DFT results

We ran r2SCAN+rVV10 on the reaction Ge-Ge + NH3 → Ge-NH2 + H-Ge of one molecule with one Ge-Ge bond in non-crystalline GeSe (at one 2.5 Å bond picked for a low transition state, with the attacked Ge bonded to 4 Ge, and the leaving Ge to 3 Se and 1 Ge at angles of 92°, 93° and 148° to the bond, with the molecule beside it, before it reacts) (remark: a learned potential made the glass) and found that its Bader atomic charge Q of the attacked germanium centre is 0.44 e, its AIM charge on the departing germanium atom is 0.63 e, its Bader effective charge of the N atom originating from the molecule is -1.29 e and its QTAIM charge of the transferred H atom is 0.45 e.